Calculated properties

With DFT (PBEsol), we obtain for Ag incorporated on the Ir sublattice (Ag_Ir) in Ti-Ir-Al compound Ti2IrAl3 (P6_3/mmc, #194) (substituted fraction x = 1/6) a density of electronic states g(E) within roughly 0.4 eV on either side of the Fermi level of 0.941 states/eV per atom, a spin polarisation near the Fermi level of -0.77 % and a largest local spin magnetic moment μ_spin of 0.298 Bohr magnetons. With v2-sregTM, we obtain for Ag substituting for Mn in B2 MnPd (Pm-3m) (6.25% Ag) (remark: not the ground state) a density of electronic states g(E) within roughly 0.4 eV on either side of the Fermi level of 0.488 states/eV per atom, a spin polarisation near the Fermi level of -41.08 %, a net magnetic moment of the simulation cell (spin only) of 67.76 Bohr magnetons and a largest local spin magnetic moment μ_spin of 4.019 Bohr magnetons. Calculations on the Ca-Mg-Al-Ga compound CaMg5AlGa (C2/c, #15) with r2SCAN meta-GGA yield a density of electronic states g(E) within roughly 0.4 eV on either side of the Fermi level of 0.355 states/eV per atom. With r2SCAN+SOC, we obtain for the Hf-Ti-Nb-Ga compound HfTiNb4Ga6 (C2/m, #12) a density of electronic states g(E) within roughly 0.4 eV on either side of the Fermi level of 0.441 states/eV per atom. Calculations on the hafnium tantalum niobium carbide Hf2Ta5NbC6 (R3m, #160) (middle pair) with r2SCAN+SOC yield a density of electronic states g(E) within roughly 0.4 eV on either side of the Fermi level of 0.379 states/eV per atom. Calculations on VO2 (vanadium dioxide) (P-1, #2) with DFT-LDA yield a density of electronic states g(E) within roughly 0.4 eV on either side of the Fermi level of 0.450 states/eV per atom, a spin polarisation near the Fermi level of 90.87 % and a largest local spin magnetic moment μ_spin of 1.752 Bohr magnetons. Calculations on Ta incorporated on the Sc sublattice (Ta_Sc) in scandium palladium silicide ScPdSi (P31m, #157) (substituted fraction x = 1/9) with DFT-LDA yield a density of electronic states g(E) within roughly 0.4 eV on either side of the Fermi level of 0.534 states/eV per atom. Calculations on Hf incorporated on the Y sublattice (Hf_Y) in yttrium rhodium gallium silicide YRh2GaSi (P4/nmm, #129) (substituted fraction x = 1/8) with HSE06 hybrid DFT yield a density of electronic states g(E) within roughly 0.4 eV on either side of the Fermi level of 0.327 states/eV per atom. With DFT-LDA, we obtain for Pd incorporated on the Mn sublattice (Pd_Mn) in Heusler Co2MnGa (Fm-3m, #225) (substituted fraction x = 1/8) a density of electronic states g(E) within roughly 0.4 eV on either side of the Fermi level of 0.804 states/eV per atom, a spin polarisation near the Fermi level of 40.97 % and a largest local spin magnetic moment μ_spin of 2.640 Bohr magnetons. Calculations on Sn incorporated on the Si sublattice (Sn_Si) in Sc3SiC (Pm-3m, #221) (substituted fraction x = 1/7) with HSEsol yield a density of electronic states g(E) within roughly 0.4 eV on either side of the Fermi level of 0.376 states/eV per atom. With SCAN, we obtain for a neutral Ti-on-Hf antisite in Hf2TiSi2 (P4/mbm) (30-atom cell) a density of electronic states g(E) within roughly 0.4 eV on either side of the Fermi level of 0.761 states/eV per atom. With HSE06 hybrid DFT, we obtain for Zr2Ta2MoC5 (Imm2) a density of electronic states g(E) within roughly 0.4 eV on either side of the Fermi level of 0.270 states/eV per atom.